Relaxed structures from a DFT study of the solute Si on the (110) surface of W (Im-3m); unreconstructed, with the step along [1-11], on the vicinal (5 4 -1) surface with terraces 11.6 Å wide, one Si per 8.2 Å of step

They can include metastable forms, forms that only their symmetry keeps from distorting, and reference structures, such as a clean host or a free molecule. Many lattices were held, and may come from another functional.

A slab (1 Si and 68 W atoms), relaxed in PBEsol with the first 33 atoms held:
69
Lattice="8.2008 0 0 0 11.8105 0 0 0 24.7" pbc="T T F"
W 0.911 7.592 5.492
W 3.645 7.592 5.492
W 6.378 7.592 5.492
W 1.822 10.123 5.979
W 4.556 10.123 5.979
W 7.29 10.123 5.979
W 0 0.844 6.466
W 2.734 0.844 6.466
W 5.467 0.844 6.466
W 0.911 3.374 6.954
W 3.645 3.374 6.954
W 6.378 3.374 6.954
W 1.822 5.905 7.441
W 4.556 5.905 7.441
W 7.29 5.905 7.441
W 0 8.436 7.928
W 2.734 8.436 7.928
W 5.467 8.436 7.928
W 0.911 10.967 8.415
W 3.645 10.967 8.415
W 6.378 10.967 8.415
W 1.822 1.687 8.902
W 4.556 1.687 8.902
W 7.29 1.687 8.902
W 0 4.218 9.389
W 2.734 4.218 9.389
W 5.467 4.218 9.389
W 0.911 6.749 9.876
W 3.645 6.749 9.876
W 6.378 6.749 9.876
W 1.822 9.28 10.363
W 4.556 9.28 10.363
W 7.29 9.28 10.363
W 0 0.003 10.828
W 2.739 0.003 10.836
W 5.464 -0.001 10.837
W 0.907 2.544 11.31
W 3.634 2.536 11.323
W 6.369 2.538 11.315
W 1.791 5.089 11.85
W 4.526 5.085 11.847
W 7.257 5.084 11.851
W 2.696 7.599 12.332
W 5.434 7.599 12.327
W 8.161 7.6 12.333
W 0.914 10.132 12.767
W 3.64 10.125 12.795
W 6.397 10.137 12.802
W 7.288 0.842 13.243
W 1.804 0.826 13.26
W 4.555 0.829 13.27
W 2.72 3.376 13.762
W 5.46 3.368 13.756
W 8.197 3.373 13.753
W 0.891 5.934 14.314
W 3.617 5.94 14.31
W 6.362 5.928 14.315
W 1.825 8.482 14.673
W 4.557 8.463 14.656
W 7.287 8.478 14.657
Si 8.183 10.945 15.231
W 2.701 11.006 15.155
W 5.466 10.981 15.15
W 0.945 1.624 15.592
W 6.409 1.628 15.6
W 3.664 1.655 15.599
W 1.875 4.112 16.043
W 4.63 4.094 16.03
W 7.365 4.097 16.025

A slab (1 Si and 68 W atoms), relaxed in PBEsol with the first 33 atoms held:
69
Lattice="8.2008 0 0 0 11.8105 0 0 0 24.7" pbc="T T F"
W 0.911 7.592 5.492
W 3.645 7.592 5.492
W 6.378 7.592 5.492
W 1.822 10.123 5.979
W 4.556 10.123 5.979
W 7.29 10.123 5.979
W 0 0.844 6.466
W 2.734 0.844 6.466
W 5.467 0.844 6.466
W 0.911 3.374 6.954
W 3.645 3.374 6.954
W 6.378 3.374 6.954
W 1.822 5.905 7.441
W 4.556 5.905 7.441
W 7.29 5.905 7.441
W 0 8.436 7.928
W 2.734 8.436 7.928
W 5.467 8.436 7.928
W 0.911 10.967 8.415
W 3.645 10.967 8.415
W 6.378 10.967 8.415
W 1.822 1.687 8.902
W 4.556 1.687 8.902
W 7.29 1.687 8.902
W 0 4.218 9.389
W 2.734 4.218 9.389
W 5.467 4.218 9.389
W 0.911 6.749 9.876
W 3.645 6.749 9.876
W 6.378 6.749 9.876
W 1.822 9.28 10.363
W 4.556 9.28 10.363
W 7.29 9.28 10.363
W 0.005 -0.001 10.848
W 2.739 11.807 10.841
W 5.475 11.808 10.843
W 0.91 2.537 11.31
W 3.646 2.529 11.307
W 6.375 2.538 11.312
W 1.79 5.083 11.832
W 4.514 5.082 11.836
W 7.271 5.086 11.838
W 2.69 7.588 12.326
W 5.429 7.597 12.327
W 8.173 7.589 12.33
W 0.908 10.129 12.798
W 3.647 10.125 12.796
W 6.38 10.114 12.799
W 1.835 0.835 13.276
W 4.571 0.835 13.271
W 7.301 0.854 13.275
W 0.008 3.398 13.734
W 2.736 3.363 13.716
W 5.465 3.38 13.738
W 3.549 5.925 14.303
W 6.296 5.937 14.276
Si 0.754 6.107 14.582
W 7.311 8.44 14.678
W 1.856 8.507 14.672
W 4.556 8.464 14.673
W 2.73 10.988 15.174
W 5.474 10.983 15.157
W 8.197 10.995 15.161
W 0.973 1.684 15.624
W 3.688 1.67 15.62
W 6.424 1.694 15.615
W 1.901 4.142 15.958
W 4.614 4.114 16.014
W 7.365 4.198 15.966

A slab (1 Si and 68 W atoms), relaxed in PBEsol with the first 33 atoms held:
69
Lattice="8.2008 0 0 0 11.8105 0 0 0 24.7" pbc="T T F"
W 0.911 7.592 5.492
W 3.645 7.592 5.492
W 6.378 7.592 5.492
W 1.822 10.123 5.979
W 4.556 10.123 5.979
W 7.29 10.123 5.979
W 0 0.844 6.466
W 2.734 0.844 6.466
W 5.467 0.844 6.466
W 0.911 3.374 6.954
W 3.645 3.374 6.954
W 6.378 3.374 6.954
W 1.822 5.905 7.441
W 4.556 5.905 7.441
W 7.29 5.905 7.441
W 0 8.436 7.928
W 2.734 8.436 7.928
W 5.467 8.436 7.928
W 0.911 10.967 8.415
W 3.645 10.967 8.415
W 6.378 10.967 8.415
W 1.822 1.687 8.902
W 4.556 1.687 8.902
W 7.29 1.687 8.902
W 0 4.218 9.389
W 2.734 4.218 9.389
W 5.467 4.218 9.389
W 0.911 6.749 9.876
W 3.645 6.749 9.876
W 6.378 6.749 9.876
W 1.822 9.28 10.363
W 4.556 9.28 10.363
W 7.29 9.28 10.363
W 5.467 0.002 10.844
W 0.001 11.806 10.842
W 2.736 11.808 10.845
W 0.902 2.532 11.306
W 3.636 2.539 11.318
W 6.372 2.539 11.322
W 1.788 5.084 11.837
W 4.522 5.085 11.843
W 7.256 5.084 11.836
W 2.698 7.594 12.332
W 5.425 7.595 12.34
W 8.165 7.601 12.324
W 0.902 10.119 12.8
W 3.638 10.123 12.8
W 6.371 10.122 12.805
W 1.818 0.831 13.269
W 4.557 0.839 13.276
W 7.29 0.835 13.271
W 0.012 3.377 13.744
W 2.738 3.354 13.698
W 5.464 3.378 13.753
W 0.865 5.928 14.308
W 3.593 5.888 14.329
W 6.353 5.927 14.298
W 4.558 8.449 14.675
W 7.298 8.448 14.683
W 1.821 8.454 14.676
W 2.729 10.985 15.155
W 5.461 10.988 15.172
W 8.199 10.98 15.173
W 0.911 1.672 15.597
W 3.651 1.701 15.613
W 6.409 1.666 15.603
W 4.62 4.117 15.999
W 7.385 4.111 15.986
Si 1.894 4.151 16.018

A slab (1 Si and 69 W atoms), relaxed in PBEsol with the first 33 atoms held:
70
Lattice="8.2008 0 0 0 11.8105 0 0 0 24.7" pbc="T T F"
W 0.911 7.592 5.492
W 3.645 7.592 5.492
W 6.378 7.592 5.492
W 1.822 10.123 5.979
W 4.556 10.123 5.979
W 7.29 10.123 5.979
W 0 0.844 6.466
W 2.734 0.844 6.466
W 5.467 0.844 6.466
W 0.911 3.374 6.954
W 3.645 3.374 6.954
W 6.378 3.374 6.954
W 1.822 5.905 7.441
W 4.556 5.905 7.441
W 7.29 5.905 7.441
W 0 8.436 7.928
W 2.734 8.436 7.928
W 5.467 8.436 7.928
W 0.911 10.967 8.415
W 3.645 10.967 8.415
W 6.378 10.967 8.415
W 1.822 1.687 8.902
W 4.556 1.687 8.902
W 7.29 1.687 8.902
W 0 4.218 9.389
W 2.734 4.218 9.389
W 5.467 4.218 9.389
W 0.911 6.749 9.876
W 3.645 6.749 9.876
W 6.378 6.749 9.876
W 1.822 9.28 10.363
W 4.556 9.28 10.363
W 7.29 9.28 10.363
W 2.734 11.808 10.849
W 5.466 11.808 10.849
W 8.199 11.809 10.849
W 0.903 2.538 11.32
W 3.635 2.536 11.32
W 6.371 2.536 11.321
W 1.796 5.08 11.836
W 4.54 5.07 11.811
W 7.27 5.085 11.844
W 2.698 7.607 12.319
W 5.434 7.606 12.322
W 8.174 7.614 12.328
W 0.896 10.136 12.789
W 3.629 10.12 12.817
W 6.357 10.115 12.81
W 1.824 0.841 13.283
W 4.555 0.842 13.281
W 7.288 0.839 13.281
W 2.719 3.372 13.751
W 5.463 3.373 13.753
W 8.191 3.365 13.763
W 3.69 5.891 14.184
W 0.898 5.936 14.323
W 6.399 5.928 14.284
W 4.538 8.419 14.74
W 7.272 8.45 14.674
W 1.815 8.456 14.744
W 2.735 10.989 15.169
W 5.447 10.98 15.166
W 8.195 10.982 15.157
W 0.927 1.657 15.63
W 3.669 1.706 15.634
W 6.387 1.679 15.631
W 7.316 4.132 16.032
W 4.604 4.209 16.036
W 1.857 4.162 16.054
Si 2.599 6.621 16.339

A slab (1 Si and 69 W atoms), relaxed in PBEsol with the first 33 atoms held:
70
Lattice="8.2008 0 0 0 11.8105 0 0 0 24.7" pbc="T T F"
W 0.911 7.592 5.492
W 3.645 7.592 5.492
W 6.378 7.592 5.492
W 1.822 10.123 5.979
W 4.556 10.123 5.979
W 7.29 10.123 5.979
W 0 0.844 6.466
W 2.734 0.844 6.466
W 5.467 0.844 6.466
W 0.911 3.374 6.954
W 3.645 3.374 6.954
W 6.378 3.374 6.954
W 1.822 5.905 7.441
W 4.556 5.905 7.441
W 7.29 5.905 7.441
W 0 8.436 7.928
W 2.734 8.436 7.928
W 5.467 8.436 7.928
W 0.911 10.967 8.415
W 3.645 10.967 8.415
W 6.378 10.967 8.415
W 1.822 1.687 8.902
W 4.556 1.687 8.902
W 7.29 1.687 8.902
W 0 4.218 9.389
W 2.734 4.218 9.389
W 5.467 4.218 9.389
W 0.911 6.749 9.876
W 3.645 6.749 9.876
W 6.378 6.749 9.876
W 1.822 9.28 10.363
W 4.556 9.28 10.363
W 7.29 9.28 10.363
W 0.003 11.809 10.845
W 2.737 11.807 10.849
W 5.467 11.806 10.844
W 0.907 2.538 11.317
W 3.637 2.537 11.315
W 6.37 2.536 11.314
W 1.796 5.08 11.837
W 4.534 5.084 11.842
W 7.261 5.086 11.841
W 2.715 7.591 12.305
W 5.452 7.605 12.332
W 8.175 7.602 12.332
W 0.906 10.126 12.794
W 3.635 10.12 12.803
W 6.372 10.128 12.801
W 1.818 0.845 13.281
W 4.543 0.832 13.281
W 7.277 0.858 13.256
W 2.726 3.376 13.751
W 5.454 3.376 13.755
W 8.187 3.38 13.753
W 0.9 5.911 14.282
W 3.636 5.929 14.287
W 6.378 5.934 14.311
W 1.872 8.4 14.67
W 4.593 8.462 14.669
W 7.329 8.461 14.743
W 2.687 10.954 15.242
W 5.419 10.985 15.16
W 8.141 11.046 15.179
W 0.957 1.69 15.619
W 3.664 1.657 15.623
W 6.402 1.67 15.607
W 1.889 4.141 16.021
W 4.618 4.132 16.023
W 7.339 4.131 16.029
Si 0.911 9.401 16.686
